Computed values

We ran r²SCAN+rVV10 on the Ba-Cd-Zn compound Ba5CdZn2 (space group I4/mcm, tetragonal) and found that its D_calc is 4.65 g/cm3, its energy above the convex hull of competing phases is 31 meV per atom, its E_coh is 2.14 eV atom⁻¹ and its total density of states (TDOS) at E_F is 0.70 per eV per atom.
When La5Ir2O12 (space group C2/m) is calculated with r2SCAN, the D_calc is 7.20 g/cm3, the energy above the convex hull of competing phases is -24 meV per atom and the E_coh is 6.39 eV atom⁻¹.
We ran r2SCAN on the Mo-Al compound MoAl3 (space group Immm, orthorhombic) and found that its D_calc is 4.91 g/cm3, its energy above the convex hull of competing phases is 44 meV per atom, its E_coh is 4.41 eV atom⁻¹ and its total density of states (TDOS) at E_F is 0.33 per eV per atom.
When the lithium platinum phosphide LiPt8P2 (space group C2/m, monoclinic) is calculated with r2SCAN, the D_calc is 15.61 g/cm3, the energy above the convex hull of competing phases is 30 meV per atom, the E_coh is 5.30 eV atom⁻¹ and the total density of states (TDOS) at E_F is 0.48 per eV per atom.
When the gallium molybdenum oxide GaMoO2 (space group P2/c, monoclinic) is calculated with r2SCAN, the D_calc is 7.13 g/cm3, the energy above the convex hull of competing phases is 270 meV per atom, the E_coh is 4.98 eV atom⁻¹ and the total density of states (TDOS) at E_F is 0.19 per eV per atom.
When BaRh2Ga2 (space group Fddd) is calculated with r2SCAN, the D_calc is 7.43 g/cm3, the energy above the convex hull of competing phases is -62 meV per atom, the E_coh is 4.46 eV atom⁻¹ and the total density of states (TDOS) at E_F is 0.06 per eV per atom.
When C38-type MnAlGe is calculated with r2SCAN, the D_calc is 5.77 g/cm3, the energy above the convex hull of competing phases is 19 meV per atom, the E_coh is 3.76 eV atom⁻¹ and the total density of states (TDOS) at E_F is 0.31 per eV per atom. Experimentally, MnAlGe (P4/nmm) has a density of 5.65 g/cm³ (tetragonal).
When the calcium titanium arsenide CaTiAs2 (space group R-3m, rhombohedral) is calculated with r2SCAN, the D_calc is 4.66 g/cm3, the energy above the convex hull of competing phases is -10 meV per atom, the E_coh is 4.31 eV atom⁻¹ and the total density of states (TDOS) at E_F is 0.20 per eV per atom.
We ran r2SCAN on the potassium tantalum tungsten oxide KTaWO6 (space group Ima2, orthorhombic) and found that its D_calc is 5.88 g/cm3, its energy above the convex hull of competing phases is -10 meV per atom and its E_coh is 6.45 eV atom⁻¹.
When the titanium tungsten carbide Ti4WC5 (space group C2/m, monoclinic) is calculated with r2SCAN, the D_calc is 7.14 g/cm3, the energy above the convex hull of competing phases is 15 meV per atom, the E_coh is 7.31 eV atom⁻¹ and the total density of states (TDOS) at E_F is 0.25 per eV per atom.
We ran r²SCAN+rVV10 on the calcium rhodium phosphide CaRhP (space group Pnma, orthorhombic) and found that its D_calc is 5.60 g/cm3, its energy above the convex hull of competing phases is 83 meV per atom, its E_coh is 4.92 eV atom⁻¹ and its total density of states (TDOS) at E_F is 0.44 per eV per atom.
When the Zr-Rh compound ZrRh (space group Pnma, orthorhombic) is calculated with r2SCAN, the D_calc is 8.91 g/cm3, the energy above the convex hull of competing phases is -81 meV per atom, the E_coh is 6.44 eV atom⁻¹ and the total density of states (TDOS) at E_F is 0.41 per eV per atom.
When W5Al (space group Cmmm) is calculated with revTPSS, the D_calc is 16.93 g/cm3 and the total density of states (TDOS) at E_F is 0.46 per eV per atom.
We ran r2SCAN on the Co-Al compound CoAl6 (space group Cmcm, orthorhombic) and found that its D_calc is 3.57 g/cm3, its energy above the convex hull of competing phases is 59 meV per atom, its E_coh is 3.92 eV atom⁻¹ and its total density of states (TDOS) at E_F is 0.42 per eV per atom.
We ran r2SCAN on the magnesium cadmium oxide Mg2CdO3 (space group P-3m1, trigonal) and found that its D_calc is 5.51 g/cm3, its energy above the convex hull of competing phases is 56 meV per atom and its E_coh is 4.52 eV atom⁻¹.
When the vanadium ruthenium nitride V2RuN (space group P63/mmc, hexagonal) is calculated with r2SCAN, the D_calc is 8.10 g/cm3, the energy above the convex hull of competing phases is 47 meV per atom, the E_coh is 5.90 eV atom⁻¹ and the total density of states (TDOS) at E_F is 0.57 per eV per atom.
When the Tm-Cu-Al compound TmCuAl (space group P-62m, hexagonal) is calculated with r2SCAN, the D_calc is 7.90 g/cm3, the energy above the convex hull of competing phases is -66 meV per atom and the total density of states (TDOS) at E_F is 0.56 per eV per atom.
When the Mn-Fe compound MnFe (space group Pm-3m, cubic) is calculated with r2SCAN, the D_calc is 7.26 g/cm3, the energy above the convex hull of competing phases is 133 meV per atom, the E_coh is 3.81 eV atom⁻¹ and the total density of states (TDOS) at E_F is 0.52 per eV per atom.
When Cu2C6N5H4Br (space group Cc, monoclinic) is calculated with r²SCAN+rVV10, the D_calc is 2.91 g/cm3, the energy above the convex hull of competing phases is 268 meV per atom and the E_coh is 4.90 eV atom⁻¹.
When the silver magnesium fluoride AgMg2F5 (space group Cmcm, orthorhombic) is calculated with r2SCAN, the D_calc is 4.22 g/cm3, the energy above the convex hull of competing phases is 51 meV per atom and the E_coh is 4.46 eV atom⁻¹.
We ran r2SCAN on the praseodymium copper silicide Pr2CuSi2 (space group C2/m, monoclinic) and found that its D_calc is 5.99 g/cm3, its energy above the convex hull of competing phases is 23 meV per atom and its total density of states (TDOS) at E_F is 0.29 per eV per atom.
We ran r2SCAN on Co2ZnSi (space group Fm-3m) and found that its D_calc is 8.11 g/cm3, its energy above the convex hull of competing phases is 31 meV per atom, its E_coh is 4.14 eV atom⁻¹ and its total density of states (TDOS) at E_F is 0.30 per eV per atom.
We ran r2SCAN on Cu2CdSnSe3S (space group Cm, monoclinic) and found that its D_calc is 5.50 g/cm3, its energy above the convex hull of competing phases is 13 meV per atom and its E_coh is 3.30 eV atom⁻¹.
When ilmenite KSbO3 is calculated with optB86b-vdW, the D_calc is 4.45 g/cm3 and the energy above the convex hull of competing phases is -83 meV per atom.